Simulation summary

bare W(110) slab, reaction Ru(tmm)(CO)3 → C7H5O3Ru* + H* (by C-H scission; Ru(tmm)(CO)3 = tricarbonyl(trimethylenemethane)ruthenium) at a full inhibitor layer of butanethiol (bound by BuSH → C4H9S* + ½ H2; 6.1 per nm²), less one molecule per cell,, surface cell area 1.48 nm²; r²SCAN+rVV10 (remark: not checked against measurements; the reference layer relaxed to a lower form); ΔE‡ relative to the separated reactants: 1.19 eV; ΔE‡ (from the adsorbed state): 1.77 eV; ΔE_TS, inhibited minus uninhibited surface, each at its best site: 6.96 eV; adsorbed-product state energy with respect to the isolated reactants: 0.06 eV
bare Ru(0001) slab, reaction [C5H6O2]H* + Ru(acac)2(CO)2 → [C5H6O2]Ru(acac)(CO)2* + Hacac (Ru(acac)2(CO)2 = bis(acetylacetonato)dicarbonylruthenium) at a full inhibitor layer of acetylacetone (enol) (bound by Hacac → C5H7O2* + ½ H2; 2.5 per nm²), surface cell area 1.57 nm²; optB88-vdW//r²SCAN+rVV10 (remark: not checked against measurements; an unconfirmed saddle); ΔE‡ relative to the separated reactants: 1.08 eV; ΔE‡ (from the adsorbed state): 2.00 eV
amorphous HfO₂ surface with an OH density of 6.7 nm⁻², reaction O-H* + Hf(MeCp)2Me(OMe) → O-Hf(MeCp)2Me* + MeOH (Hf(MeCp)2Me(OMe) = methoxo(methyl)bis(methylcyclopentadienyl)hafnium) at a full inhibitor layer of ethanol (bound by EtOH + OH* → C2H5O* + H2O; 5.9 per nm²), surface cell area 1.19 nm²; HSE06-D3(BJ)//r²SCAN+rVV10 (remark: not checked against measurements; a surface atom is drawn up, over an unknown barrier; an unconfirmed saddle; one patch of a glass that a learned potential made); ΔE‡ relative to the separated reactants: 2.07 eV; ΔE‡ (from the adsorbed state): 2.98 eV; ΔE_TS, inhibited minus uninhibited surface, each at its best site: 2.92 eV
bare TiN(100) surface, reaction [C4H9S]* + InMe3 → Me* + [C4H9S]InMe2 (InMe3 = trimethylindium) at a full inhibitor layer of butanethiol (bound by BuSH → C4H9S* + ½ H2; 5.6 per nm²), less one molecule per cell,, surface cell area 1.78 nm²; r²SCAN+rVV10 (remark: not checked against measurements; from a constrained structure, not a true saddle; the products lie above the transition state; the reference layer relaxed to a lower form; the top may be a constrained point on the way into the layer); ΔE‡ relative to the separated reactants: 0.00 eV
bare Cu(100), reaction Ru(EtCp)2 → C14H17Ru* + H* (by C-H scission; Ru(EtCp)2 = bis(ethylcyclopentadienyl)ruthenium) at a full inhibitor layer of butanethiol (bound by BuSH → C4H9S* + ½ H2; 5.9 per nm²), 1.01 nm² cell; r²SCAN+rVV10 (remark: not checked against measurements; a surface atom is drawn up, over an unknown barrier; from a constrained structure, not a true saddle; its electronic state is in doubt); ΔE‡ relative to the separated reactants: 4.09 eV; ΔE_TS, inhibited minus uninhibited surface, each at its best site: 4.22 eV